According to a fit to the RPA's screening (on r2SCAN's bands), trigonal lithium gallium sulfide (P3m1, trigonal) has an inverse screening length of 1.22 Å⁻¹.
According to a fit to the RPA's screening (on r2SCAN's bands), KDyP2O7·2H2O (P21/c) has an inverse screening length of 1.35 Å⁻¹.
According to a fit to the RPA's screening (on r2SCAN's bands), tetragonal SiAs2Te4 (P42/m, tetragonal) has an inverse screening length of 1.13 Å⁻¹.
At the a fit to the RPA's screening (on r2SCAN's bands) level, orthorhombic lithium digermanate (Ccc2, orthorhombic) shows an inverse screening length of 1.33 Å⁻¹.